one Mg atom on a free-standing 1H-NbS2 monolayer with a top-bottom S vacancy pair at the closest possible separation (relaxed adsorption geometry) was studied in rev-vdW-DF2 (remark: the same calculation in r2SCAN+rVV10 missed its lab check), where its distance from the sheet's mid-plane equals 2.27 Å.
Within optB88-vdW//rev-vdW-DF2, the reaction cyclo[C(CH2CH3)(SiH)CHCHCHCH]* → cyclo[C(CH2CH3)(Si)CHCHCHCH]* + H* on Ni/Si-terminated NiSi(010) (axes b < a < c) (remark: the same calculation in rev-vdW-DF2 missed its lab check) is found to have an activation barrier from the adsorbed reactant of 0.51 eV.
LuPtGa (Pnma) (geometry optimized at the r²SCAN level, axis convention b < a < c) was studied in r²SCAN, where its product ρλ of resistivity and mean free path (constant mean free path, along a) equals 10.9 ×10⁻¹⁶ Ω m², its product ρλ of resistivity and mean free path (constant mean free path, along b) equals 13.5 ×10⁻¹⁶ Ω m², its product ρλ of resistivity and mean free path (constant mean free path, along c) equals 22.4 ×10⁻¹⁶ Ω m² and its product ρλ of resistivity and mean free path (constant mean free path, from the conductivity's mean over directions) equals 14.3 ×10⁻¹⁶ Ω m².
An ordered monolayer of the phosphonic acid C6H7O3P (R-PO(OH)2 → RPO3* + H2, R = phenyl) on clean W(110) (4.04 molecules/nm², 2 per cell) was studied in r²SCAN+rVV10 on rev-vdW-DF2 geometries (remark: not checked against measurements), where its reaction energy per molecule (from the uncoated surface and the gas, negative if favourable) equals -3.96 eV and its work function of the uncoated surface equals 5.02 eV.